DFT results

Task: estimate the DD-PBE0 on HSE06 geometries result for a vacancy of Hf next to a vacancy of O in HfZrO4 (Pc) (polar orthorhombic phase, Hf and Zr in alternate (001) planes, charge -3, spin 1/2, on the O site with 2 Hf and 1 Zr at a mean 2.11 Å, about C1 symmetry, nucleus: Hf with 7 O at 2.04 to 2.24 Å, 3.4 Å from the atom with the most spin) (remark: hardly checked against measurements for such a metal; the isotropic part lacks core polarization).
Answer: ¹⁷⁷Hf Fermi contact hyperfine interaction 9.60 MHz and axial hyperfine constant b of hafnium-177 with A∥ = a + 2b -0.20 MHz

Q: What does PBEsol on HSE06 geometries give for an O vacancy adjacent to an O vacancy in HfO2 (Pca2_1) (charge -1, spin 1/2, on the O site with 4 Hf at a mean 2.18 Å and the O site with 4 Hf at a mean 2.18 Å, about C1 symmetry, nucleus: Hf with 6 O at 2.03 to 2.20 Å, 3.32 Å from the atom with the most spin) (remark: hardly checked against measurements for such a metal; this charge is never the stable one; the electron may be partly the host's own; the orbital term is left out, and may be large; the isotropic part lacks core polarization)?
A: The ¹⁷⁷Hf Fermi contact hyperfine interaction is 9.49 MHz and the axial hyperfine constant b of hafnium-177 with A∥ = a + 2b is 1.74 MHz.

Task: estimate the PBEsol on HSE06 geometries result for an O vacancy adjacent to an interstitial H atom in zircon-type HfSiO4 (charge -2, spin 1/2, about C1 symmetry, nucleus: Hf with 1 H at 1.86 Å and 6 O at 2.20 to 2.64 Å, with the most spin) (remark: hardly checked against measurements for such a metal; the orbital term is left out, and may be large; the isotropic part lacks core polarization).
Answer: ¹⁷⁷Hf Fermi contact hyperfine interaction -23.2 MHz and axial hyperfine constant b of hafnium-177 with A∥ = a + 2b -9.37 MHz